compound	space group	functional	modulus of rigidity [GPa]	E [GPa]	ν	density ρ [g/cm³]	bulk modulus [GPa]	Ranganathan–Ostoja-Starzewski anisotropy index
Cu2Al	I4/mmm	r2SCAN	48.4	131	0.35	6.93	148	18
Sr4Pd3Ag	Pmm2	r2SCAN	19.3	49.7	0.29	5.73	39.5	0.32
Li2VF5	C2/c	r2SCAN+U	29.9	76.9	0.29	3.18	58.1	0.50
TmTaO4	P2/c	r2SCAN	77.7	200	0.29	9.67	149	0.53
MnWO3	R-3	r2SCAN+U	49.8	136	0.36	8.10	161	0.25
ZrZn2Ge	P4/mmm	r2SCAN	63.9	161	0.26	7.46	111	0.04
TaGeSb	P4/nmm	r2SCAN	89.9	221	0.23	10.9	137	0.17
Ca9Sb3N2	P-3m1	r2SCAN+rVV10	38.6	92.3	0.20	3.61	50.6	0.23
Ca5RhAu4	P4/mmm	r2SCAN	24.7	64.9	0.32	8.00	58.9	0.12
SrLa2Mn2O7	I4mm	r2SCAN+U	81.0	207	0.28	6.30	155	0.01
La2MgAu3Ga4	P-4m2	r2SCAN	37.2	98.2	0.32	9.22	90.2	0.62
Sr2ScHfAs4	P2/m	r2SCAN+rVV10	37.7	96.0	0.27	5.87	70.0	1.6